- Pu2LiKO4 (space group Cmcm, no. 63): r2SCAN energy offset ΔE to the next same-spin valence band 0.00 eV
- HfMnCl6 (space group R-3, no. 148): r²SCAN+U+rVV10 energy offset ΔE to the next same-spin valence band 0.01 eV
- C28H24CoN18 (space group P-1, no. 2): r²SCAN+rVV10 energy offset ΔE to the next same-spin valence band 0.01 eV, energy distance to the opposite-spin VBM 0.45 eV
- FrFePO4·6H2O (space group Imm2, no. 44): r²SCAN+U energy offset ΔE to the next same-spin valence band 2.01 eV, energy distance to the opposite-spin VBM 1.52 eV
- EuBa3I8 (space group I4/mmm, no. 139): r²SCAN+rVV10 energy offset ΔE to the next same-spin valence band 0.03 eV, energy distance to the opposite-spin VBM 2.01 eV
- Ni3Na2Cl8 (space group R-3m, no. 166): r²SCAN+U energy offset ΔE to the next same-spin valence band 0.00 eV
- Ni5NbP6O24 (space group R3, no. 146): r²SCAN+U energy offset ΔE to the next same-spin valence band 0.00 eV
- In2MnCsCl5 (space group I4/mcm, no. 140): r²SCAN+U+rVV10 energy offset ΔE to the next same-spin valence band 0.00 eV
- Mo2LaCaO6 (space group Pm, no. 6): r²SCAN+U energy offset ΔE to the next same-spin valence band 0.00 eV
- AlNiCuF6 (space group P-31c, no. 163): r²SCAN+U energy offset ΔE to the next same-spin valence band 0.00 eV
- FeTi3V2P6O24 (space group R3, no. 146): r²SCAN+U energy offset ΔE to the next same-spin valence band 2.57 eV, energy distance to the opposite-spin VBM 0.36 eV
- Be2CuNa2O4 (space group C2/m, no. 12): r2SCAN energy offset ΔE to the next same-spin valence band 0.09 eV
- MnRbBr2F (space group P4/mmm, no. 123): r²SCAN+U+rVV10 energy offset ΔE to the next same-spin valence band 0.06 eV
- CrBa2KCl8 (space group P-1, no. 2): r²SCAN+U+rVV10 energy offset ΔE to the next same-spin valence band 0.00 eV
- VSnBa2O6 (space group I4/mmm, no. 139): r²SCAN+U energy offset ΔE to the next same-spin valence band 0.89 eV
- Nb3AtBr7 (space group P3m1): r²SCAN+rVV10 energy offset ΔE to the next same-spin valence band 0.60 eV
- Na2CoN4O12 (space group P21/c, no. 14): r²SCAN+U energy offset ΔE to the next same-spin valence band 0.00 eV, energy distance to the opposite-spin VBM 0.17 eV
- ScCoRbS3 (space group P21/m, no. 11): r2SCAN energy offset ΔE to the next same-spin valence band 0.00 eV
- CsKNi2Cl8 (space group R-3): r²SCAN+U+rVV10 energy offset ΔE to the next same-spin valence band 0.00 eV
- MnSiF6·6H2O (space group P-3, no. 147): r²SCAN+U+rVV10 energy offset ΔE to the next same-spin valence band 0.00 eV, energy distance to the opposite-spin VBM 2.22 eV
- PuTl2KF6 (space group C2/m, no. 12): r2SCAN energy offset ΔE to the next same-spin valence band 0.21 eV
- Li3PdNp2S6 (space group C2/m): r2SCAN energy offset ΔE to the next same-spin valence band 0.00 eV
- UNaCs2Br6 (space group Fm-3m, no. 225): r²SCAN+U energy offset ΔE to the next same-spin valence band 0.00 eV, energy distance to the opposite-spin VBM 2.49 eV
- Pu2Sr3BaN6 (space group C2/m, no. 12): r2SCAN energy offset ΔE to the next same-spin valence band 0.00 eV
- RhMgF6 (space group P312, no. 149): r2SCAN energy offset ΔE to the next same-spin valence band 0.00 eV
- VCdRbBr6 (space group C2, no. 5): r²SCAN+U+rVV10 energy offset ΔE to the next same-spin valence band 0.03 eV
- LiCmO2 (space group P21/c): r2SCAN energy offset ΔE to the next same-spin valence band 0.00 eV
- NiGdO2 (space group C2/m, no. 12): r²SCAN+U energy offset ΔE to the next same-spin valence band 0.00 eV
- ZnNiFeO9P2 (space group Pnma, no. 62): r²SCAN+U energy offset ΔE to the next same-spin valence band 0.00 eV
- PuNa2Se3 (space group C2/m, no. 12): r²SCAN+rVV10 energy offset ΔE to the next same-spin valence band 0.03 eV
- pyrochlore yttrium ruthenate: r2SCAN energy offset ΔE to the next same-spin valence band 0.00 eV
- TiCr2La2BaO9 (space group Cmmm, no. 65): r²SCAN+U energy offset ΔE to the next same-spin valence band 0.00 eV